Computed values

CuPS in Pnma, neutral native sulfur interstitial (S_i), 24-atom cell / HSE06 / density of electronic states g(E) within roughly 0.4 eV on either side of the Fermi level 0.010 states/eV per atom
SrIr2GaSn in Cmme, lead replacing tin (Pb_Sn), 1 in 6 / vdW-DF / density of electronic states g(E) within roughly 0.4 eV on either side of the Fermi level 0.440 states/eV per atom
Ti3MoSi4 in Pm, neutral titanium antisite on the molybdenum site (Ti_Mo), 32-atom cell / OFR2 / density of electronic states g(E) within roughly 0.4 eV on either side of the Fermi level 0.533 states/eV per atom
Pd9SnPb2 in P-3m1 / SCAN+rVV10 / density of electronic states g(E) within roughly 0.4 eV on either side of the Fermi level 0.447 states/eV per atom / E_mix (ref. Pd3Sn and Pd3Pb, both Pm-3m) 1.761 meV/atom
La2Cr2C3 in C2/m, Cu substituting for Cr, 1 in 8 / mBEEF / density of electronic states g(E) within roughly 0.4 eV on either side of the Fermi level 0.629 states/eV per atom
Ag5In3 in Cmmm / vdW-DF2 / density of electronic states g(E) within roughly 0.4 eV on either side of the Fermi level 0.362 states/eV per atom
monoclinic tungsten diphosphide, antimony replacing tungsten (Sb_W), 1 in 12 / r2SCAN-L / density of electronic states g(E) within roughly 0.4 eV on either side of the Fermi level 0.346 states/eV per atom
LaCu2Sb2Se2O4 in I4/mmm / r2SCAN / density of electronic states g(E) within roughly 0.4 eV on either side of the Fermi level 0.264 states/eV per atom
LaSc2O4 in I41/amd, In substituting for Sc, 1 in 8 / HISS / density of electronic states g(E) within roughly 0.4 eV on either side of the Fermi level 0.018 states/eV per atom
TaV2Si6 in C222 / MVS / density of electronic states g(E) within roughly 0.4 eV on either side of the Fermi level 0.354 states/eV per atom
Fe9AlGa2 in P-3m1 / HSE06 / density of electronic states g(E) within roughly 0.4 eV on either side of the Fermi level 0.447 states/eV per atom / spin polarisation near the Fermi level -43.15 % / ω_max(Γ) of the simulation cell 338.2 1/cm / highest spin moment of any atom 3.046 Bohr magnetons / E_mix (ref. Fe3Ga and Fe3Al, both Pm-3m) 0.578 meV/atom
Ba3AuGa in Fmmm, neutral vacancy on the barium sublattice (V_Ba) (4-fold site), 30-atom cell / HSE06 / density of electronic states g(E) within roughly 0.4 eV on either side of the Fermi level 0.686 states/eV per atom
Ta3W5 in Im-3m, neutral nitrogen at an interstitial site (N_i), 32-atom cell / r2SCAN / density of electronic states g(E) within roughly 0.4 eV on either side of the Fermi level 0.443 states/eV per atom
Hf2MnIr2PtAl2 in P-4m2 / r2SCAN / density of electronic states g(E) within roughly 0.4 eV on either side of the Fermi level 0.299 states/eV per atom
BaAl4 in I4/mmm, potassium replacing barium (K_Ba), 20% K / PBEsol / density of electronic states g(E) within roughly 0.4 eV on either side of the Fermi level 0.273 states/eV per atom
BaSnZnSb2 in Cc, sulfur replacing antimony (S_Sb) (8-fold site), 1 in 12 / optPBE-vdW (remark: doubtful) / density of electronic states g(E) within roughly 0.4 eV on either side of the Fermi level 0.210 states/eV per atom
Mn3TeO8 in C2/m, N substituting for O (site 1 of 3), 4.17% N / rVV10 (remark: not the ground state; doubtful: this method may have relaxed the cell to another structure than the given one) / density of electronic states g(E) within roughly 0.4 eV on either side of the Fermi level 0.385 states/eV per atom / spin polarisation near the Fermi level -13.38 % / M_tot per cell 25.85 Bohr magnetons / highest spin moment of any atom 2.678 Bohr magnetons
Mo2VO6 in P42/mnm / PBEsol / density of electronic states g(E) within roughly 0.4 eV on either side of the Fermi level 0.487 states/eV per atom / spin polarisation near the Fermi level 27.41 % / highest spin moment of any atom 0.717 Bohr magnetons
LaIrPdAs2 in P4/nmm, zirconium replacing lanthanum (Zr_La), 1 in 8 / HSE06 / density of electronic states g(E) within roughly 0.4 eV on either side of the Fermi level 0.305 states/eV per atom
Ti6Ga2P in P-62m, hafnium replacing titanium (Hf_Ti) (12-fold site), 1 in 18 / PBEsol / density of electronic states g(E) within roughly 0.4 eV on either side of the Fermi level 0.965 states/eV per atom
eta-Ti4Cu2O, cadmium replacing titanium (Cd_Ti) (6-fold site), 1 in 16 / r2SCAN / density of electronic states g(E) within roughly 0.4 eV on either side of the Fermi level 0.671 states/eV per atom / spin polarisation near the Fermi level -13.54 % / M_tot per cell 8.861 Bohr magnetons / highest spin moment of any atom 0.450 Bohr magnetons
Co2NiCu3 in P3m1 / r2SCAN / density of electronic states g(E) within roughly 0.4 eV on either side of the Fermi level 0.688 states/eV per atom / spin polarisation near the Fermi level -48.62 % / highest spin moment of any atom 1.898 Bohr magnetons
Hf3Ta2NbC6 in P-1 / OFR2 / density of electronic states g(E) within roughly 0.4 eV on either side of the Fermi level 0.278 states/eV per atom
VHfNbC3 in P3m1, neutral vacancy on the vanadium sublattice (v_V), 24-atom cell / HSE06 (remark: doubtful: the average over energy may be far from the value at the Fermi level itself, and can even change the other way) / density of electronic states g(E) within roughly 0.4 eV on either side of the Fermi level 0.221 states/eV per atom
TaNb2ReS8 in Imm2 / r2SCAN+D3(BJ) / density of electronic states g(E) within roughly 0.4 eV on either side of the Fermi level 0.378 states/eV per atom
Sc4AgCu2Al in R-3m, neutral vacancy on the aluminum sublattice (V_Al), 32-atom cell / r2SCAN+SOC / density of electronic states g(E) within roughly 0.4 eV on either side of the Fermi level 0.781 states/eV per atom
NbPtSi in Pnma / AM05 / density of electronic states g(E) within roughly 0.4 eV on either side of the Fermi level 0.572 states/eV per atom
In4GeS3 in Pmmn, gold replacing germanium (Au_Ge), 1 in 4 / r2SCAN / density of electronic states g(E) within roughly 0.4 eV on either side of the Fermi level 0.176 states/eV per atom
Sr2Au4Ge3As in P-4m2, neutral Ge vacancy (4-fold site), 30-atom cell / HSE12s / density of electronic states g(E) within roughly 0.4 eV on either side of the Fermi level 0.341 states/eV per atom
CoAgCu in C2/m, neutral vacancy on the cobalt sublattice (V_Co), 36-atom cell / BEEF-vdW / density of electronic states g(E) within roughly 0.4 eV on either side of the Fermi level 0.757 states/eV per atom / spin polarisation near the Fermi level -55.23 % / M_tot per cell 17.05 Bohr magnetons / highest spin moment of any atom 1.656 Bohr magnetons
Sr3ScTa2O9 in P-3m1 / HSE06 / density of electronic states g(E) within roughly 0.4 eV on either side of the Fermi level 0.175 states/eV per atom
La6AuGa in C2/m, zinc replacing gallium (Zn_Ga), 1 in 4 / r2SCAN+rVV10+SOC (remark: doubtful: the cells may differ in a second way, such as a distortion that only some of them made, so their differences needn't come from the stated change) / density of electronic states g(E) within roughly 0.4 eV on either side of the Fermi level 1.144 states/eV per atom